DFT results

r2SCAN+rVV10 predicts that one Ni atom on free-standing pristine monolayer 1H-WSe2, at 6% biaxial tension (where it lands) (remark: this method missed its lab check) has an atom–sheet distance, measured from the sheet's mid-plane of 0.77 angstrom.
r2SCAN+rVV10 gives single Ta adatom on freestanding single-layer h-BN with an N-centred tetravacancy (central N and its three neighbours removed) (adsorbed state, relaxed) (remark: this method missed its lab check) an atom–sheet distance, measured from the sheet's mid-plane of 0.00 angstrom.
r2SCAN+rVV10 gives Cr adatom on free-standing single-layer 1H-MoS₂ with a 21.8° tilt boundary of 5- and 7-fold rings containing S-S bonds (at the site with the largest binding energy) an atom–sheet distance, measured from the sheet's mid-plane of 0.00 angstrom, a Cr Bader charge of 1.01 e, a Cr magnetic moment (Hirshfeld) of 2.41 μ_B, a total magnetic moment of 0 μ_B, a shortest Cr–S interatomic distance of 2.24 angstrom and a shortest Cr–Mo interatomic distance of 2.68 angstrom.
r2SCAN+rVV10 gives single Ag atom on freestanding pristine monolayer HfS₂ in the 1T phase (activated state for permeation through the membrane) an atom–sheet distance, measured from the sheet's mid-plane of 0.05 angstrom, an Ag Bader charge of 0.20 e, a shortest Ag–S interatomic distance of 2.40 angstrom, a shortest Ag–Hf interatomic distance of 2.58 angstrom and a deformation energy, E_def, of the 2D sheet of 3.39 eV.